- rhombohedral AsIMg₂ [R3m], (112̄0) surface, 6.6 Å slab: LAK (remark: doubtful: it includes the strain energy of another functional's geometry) specific surface energy 0.41 J/m2
- trigonal Al₅GaN₆ [P31m], (101̄0) surface, 14.1 Å slab: r2SCAN+D4 (remark: doubtful: it includes the strain energy of another functional's geometry) specific surface energy 2.73 J/m2
- orthorhombic AgCa₂Si [Amm2], (010) surface, 3.9 Å slab: DFT-LDA electron work function 2.46 eV
- InGaN2 [P-4m2], neutral Ga vacancy, under -0.5% of biaxial strain in the (001) plane (on the ordered crystal's own axes), 32-atom cell: GGA-PBEsol net μ_spin per cell 2.987 μ_B, largest local spin magnetic moment μ_spin 0.417 μ_B
- monoclinic LaLuO₆Y₂ [Pm], Hf on the Y site (7-fold site), 1-in-6 replacement: GGA-PBEsol net μ_spin per cell 1 μ_B, largest local spin magnetic moment μ_spin 0.066 μ_B
- Bi₂MnTe₄, Al on the Mn site in a sheet, 1-in-4 replacement: MACE-MPA-0+D3(BJ) (machine-learned potential) energy of substitution -0.37 eV
- VOCl [Pmmn], sheet, 2 layers: LDA+U largest local spin magnetic moment μ_spin 1.856 μ_B
- monoclinic GeNi₃Pt₅Si₃ [Pm]: GGA-PBE (remark: doubtful: the cell and its end members may not have kept one structure) enthalpy of mixing ΔH_mix from the Pm end members Ni₈GeSi₃ and Pt₈GeSi₃ 21.37 meV per atom
- rhombohedral BiSbSe₂Te [R3m]: r2SCAN+rVV10 CBM effective mass 0.13 m0
- trigonal HfSeTe [P3m1], atomically thin sheet, number of layers: 2: optB88-vdW D(E) averaged from about 0.2 eV below to about 0.2 eV above EF 0.207 states/eV per atom
- orthorhombic ordered PtGe₀.₅Si₀.₅ [Pmc2₁]: GGA-PBE atomic volume 16.1 A^3/atom
- trigonal ordered In₀.₃₇₅Ga₀.₆₂₅N [P3m1], Zn on the In site (site 2 of 3), 16.7% Zn doping: DFT-LDA calculated ε(lowest unoccupied) − ε(highest occupied) 0.000 eV
- monoclinic Ge₂Sb₂SnTe₆ [Cm], Cu on the Ge site (site 1 of 2), 1-in-6 replacement: r2SCAN+rVV10 lattice constant a 7.317 angstrom, unit-cell edge length b 4.222 angstrom, unit cell dimension c 21.79 angstrom, average bond length at the dopant site (3 nearest neighbors) 2.546 angstrom, change in average atomic volume -0.640 %
- tetragonal MgPb₂SeTe₂ [I4mm], (110) surface, 6.3 Å slab: r²SCAN EA 3.71 eV
- orthorhombic S₄SnTi [Imma]: GGA-PBE (remark: doubtful: it includes the strain energy of another functional's geometry) E_form -0.77 eV atom⁻¹
- monoclinic BiS₂ [C2/m], (001) surface, 13.2 Å slab: PBE0@PBE EA 3.24 eV